Task: estimate the r2SCAN meta-GGA result for tetragonal ordered Rb0.5Li0.5F (I-42d, #122).
Answer: net magnetization 0.00 μ_B/atom

Task: estimate the DFT-LDA result for tetragonal AcTeSe (P4/nmm, #129).
Answer: E_form -1.66 eV/atom

Q: What does anisotropic Eliashberg theory in PBEsol give for Ti2RhB2 (Cmmm)?
A: The Tc obtained by solving the anisotropic Eliashberg equations is 1.0 K.

Task: estimate the DFT-LDA result for rhombohedral Sc3B4 (R-3m, #166).
Answer: mean atomic volume 11.6 Å3/atom

Q: What does GGA-PBEsol give for rhombohedral LiCdInS2 (R3m, #160)?
A: The εs is 17.6.

Q: What does GGA-PBEsol give for cubic PdAlSi (F-43m, #216) (wavelength: 633, thickness: 10)?
A: The lowest of the three principal plasma energies is 7.30 eV, the reflectance at 633 nm is 31 %, the negative of the ratio of the real to the imaginary part of the permittivity at 633 nm is 0.04, the perceptual lightness L* is 62, the redness (a*) is 4 and the b* component in CIE L*a*b* color space is -21.

Q: What does phonons alone in PBEsol, at 300 K give for PdPtBi2 (P-3m1)?
A: The electron mean free path at room temperature is 9.0 nm.

Task: estimate the GGA-PBEsol result for Ni3Si8 (Pm-3m).
Answer: min. optical phonon freq. (Γ point) 49 cm-1, maximum zone-center phonon frequency without the nonanalytic correction 408 cm-1 and root-mean-square vibrational frequency 268 cm-1

Q: What does r²SCAN+rVV10 give for NaPdH4 (Cmmm)?
A: The mean atomic volume is 9.9 Å3/atom.

Task: estimate the r2SCAN meta-GGA result for 2H delafossite copper aluminum oxide (temperature: 300).
Answer: LTC in the direction of easiest heat flow at room temperature from the phonon Boltzmann equation at the r2SCAN level 79.72 W m⁻¹ K⁻¹, highest-to-lowest directional ratio of lattice thermal conductivity κl at room temperature obtained by solving the BTE with r2SCAN force constants 1.43, isotropic average of the lattice thermal conductivity tensor at room temperature without isotopic disorder (phonon Boltzmann equation, r2SCAN meta-GGA) 64.84 W m⁻¹ K⁻¹, mean relative phonon linewidth at room temperature (BTE, r2SCAN) 1.2 %, relative coherence contribution to the lattice thermal conductivity at room temperature (BTE, r2SCAN) 0.0 % and four-phonon scattering rate of heat-carrying phonons normalized to their total rate at room temperature (Boltzmann equation, r2SCAN functional) 7 %

Task: estimate the r2SCAN meta-GGA result for Sb2(AsO4)(PO4) (P21/m).
Answer: m*_DOS,e 2.15 mₑ, lightest principal electron mass 0.75 mₑ, effective electron mass mn* in the direction of largest mass 3.01 mₑ, energy separation to the next conduction band at the CBM 0.05 eV, m*_DOS,h 3.23 mₑ and mh* along the lightest direction 0.52 mₑ

Task: estimate the the RPA on formation and cohesion (on PBEsol's orbitals) result for cubic MgPdSn (F-43m, #216) (remark: from white Sn).
Answer: RPA energy of formation ΔEf -0.58 eV/atom

Task: estimate the r²SCAN+rVV10 result for triclinic Rb2BiInBr6 (P-1, #2).
Answer: mean atomic volume 38.1 Å3/atom

Task: estimate the HSE06 hybrid DFT result for rhombohedral P8S3 (R3, #146).
Answer: calculated bandgap 2.69 eV

Q: What does GGA-PBEsol give for monoclinic Li2Be2O3 (C2/m, #12) (remark: without LO-TO splitting)?
A: The highest optical phonon frequency at Γ is 889 cm-1.

Task: estimate the HSE06 hybrid DFT result for rhombohedral Na5Sr4Ta7O24 (R3, #146).
Answer: calculated direct band gap 4.51 eV

Q: What does r2SCAN meta-GGA give for BaAu3 (P6/mmm)?
A: The calculated bandgap is 0.00 eV.

Task: estimate the Boltzmann equation in PET-MAD, on a structure that the potential relaxed and DFT didn't result for PtGe2O6 (Pmn21) (temperature: 300).
Answer: wave-like tunneling fraction of κL at room temperature from the Boltzmann transport equation with a machine learning potential 2 %, 4ph share of the total scattering rate of heat-carrying phonons at room temperature (phonon BTE with an ML potential) 4 % and thermal-conductivity-weighted median phonon mean free path at room temperature from the BTE with a machine-learning interatomic potential 63.1 nm

Q: What does linear response in PBEsol give for Ra5Ba (Cmmm)?
A: The λep is 0.27.

Task: estimate the r²SCAN+rVV10 result for tetragonal Tl4BaCl6 (P4/mmm, #123).
Answer: orientation-averaged dn/dp 27.91 10⁻³ per GPa, largest stress-optical coefficient 28.8 per TPa, maximum acousto-optic figure of merit M2 for longitudinal waves 46.45 10⁻¹⁵ s³/kg and highest value of the Brillouin figure n⁷p²/(ρv) 373.6 10⁻⁹ m² s/kg

Q: What does G0W0 with spin-orbit coupling give for monoclinic ordered KSn0.5Si0.5H3 (Pm, #6)?
A: The calculated bandgap is 3.54 eV.

Q: What does r2SCAN meta-GGA give for orthorhombic LuNiB4 (Cmmm, #65)?
A: The net magnetization is 0.00 μ_B/atom.

Q: What does r²SCAN+rVV10 give for rhombohedral CsNaSn2O3 (R32, #155)?
A: The effective mass of electrons is 0.53 mₑ.

Q: What does r2SCAN meta-GGA give for monoclinic lead sulfide (C2/m, #12)?
A: The mean effective mass m* of the heavier charge carrier is 0.41 mₑ.